Computed values

When orthorhombic lanthanum tungsten nitride(010) surface in Pna21 is calculated with DFT-r2SCAN, the surface energy per unit area is 1.45 J/m2.